When BiGeBO5 [P3_1] is calculated with DFT (r2SCAN), the volume per atom is 11.8 Å^3/atom.
We ran r²SCAN+rVV10 on Re3Mo2O2N8H5 [Cm] and found that its volume per atom is 9.1 Å^3/atom.
When Ac2Te3 [Pnma] is calculated with r²SCAN+rVV10, the volume per atom is 37.5 Å^3/atom.
When Zn2SiS4 [C2221] is calculated with DFT (r2SCAN), the volume per atom is 20.9 Å^3/atom.